Formula, Symmetry, System, Method, Remark, Result
CH3CHCH adsorbed on Si-terminated hexagonal MoSi2(10-11), -, -, rev-vdW-DF2, -, net Bader charge on the adsorbate -0.84 e; work function change on adsorption (one adsorbate per 1.07 nm²) -0.53 eV; highest harmonic wavenumber of the adsorbate 3045 cm-1
bixbyite In2O3, Ia-3, "vacancy of In, charge -2, spin 1/2, on the In site with 6 O at a mean 2.19 Å, about C1 symmetry, nucleus: In with 6 O at 2.15 to 2.20 Å, 2.2 Å from the atom with the most spin", PBEsol on HSE06 geometries, this charge is never the stable one, quadrupole coupling eQVzz/h of ¹¹⁵In 164 MHz; net spin on the atom (in its Voronoi cell) -0.004 electrons
non-crystalline HfO₂ with 6.7 surface OH groups per square nanometer, -, "tricarbonyl(1,3-cyclohexadiene)ruthenium adsorbed, 1.19 nm² supercell", HSE06-D3(BJ)//r2SCAN+rVV10, not checked against measurements; one patch of a glass that a learned potential made, molecular adsorption energy (negative if bound) -1.26 eV
reaction Mo(N(CH3)2)* → Mo(CH3NCH2)* + H* on Si-terminated Mo3Si(110), -, -, optB88-vdW//rev-vdW-DF2, "the same calculation in rev-vdW-DF2 missed its lab check; the barrier may be too low, as DFT didn't follow the whole path", activation barrier from the adsorbed reactant 0.92 eV
gas-phase silylation Ti(N(CH3)2)3Cp + SiH4 → Ti(N(CH3)2)3(SiH3) + CpH, -, -, transition-state theory with Eckart tunneling on PW6B95-D3(BJ)//ωB97X-D3(BJ), not checked against measurements, "log10 of the rate constant in cm³ molecule⁻¹ s⁻¹ (100 °C, high-pressure limit) -46.0; log10 of the rate constant in cm³ molecule⁻¹ s⁻¹ (200 °C, high-pressure limit) -39.2; log10 of the rate constant in cm³ molecule⁻¹ s⁻¹ (300 °C, high-pressure limit) -34.7; log10 of the rate constant in cm³ molecule⁻¹ s⁻¹ (400 °C, high-pressure limit) -31.5"
alpha-quartz SiO₂, #154, "point defect As_O, charge +1, atom: As with 2 Si at 2.32 to 2.34 Å and 4 O at 2.64 to 2.96 Å, part of the defect", r2SCAN ΔSCF, "such values missed their lab check; the ground state's spin is unsure; less sure, as charge may have moved towards the hole", core-level As 3d binding-energy shift (relative to As on Si's site at charge +1) -3.70 eV; final-state (screening) part of the As 3d shift (relative to As on Si's site at charge +1) -0.57 eV
wurtzite Al0.67Sc0.33N with Ca on 8.33% of the cation sites and Si on 8.33% of the cation sites, -, "stress-free, one quasi-random Al24Sc16Si4Ca4N48 cell", GGA-PBEsol, not checked against measurements, lattice constant a 3.310 Å; lattice constant c 5.016 Å
solid C9H27PSi3 (SMILES C[Si](C)(C)P([Si](C)(C)C)[Si](C)(C)C), -, "molecular crystal, space group P21/c, 4 formula units per primitive cell", rev-vdW-DF2, -, density 1.052 g/cm³; lattice constant along the unique axis 14.851 Å; lowest optical phonon wavenumber at Γ 20 cm-1